First-principles data

Ba3Sc2O6 (I4/mmm) by MACE-MPA-0 (machine-learned potential) -> ΔHf -3.17 eV atom⁻¹